formula  space group  theory  remark  mixing energy relative to Ba<sub>3</sub>CaSe<sub>4</sub> and Sr<sub>3</sub>CaSe<sub>4</sub> in the Cmmm structure [meV per atom]
orthorhombic CaSrBa<sub>2</sub>Se<sub>4</sub>  Cmmm  SCAN  doubtful: it includes the strain energy of another functional's geometry  37.73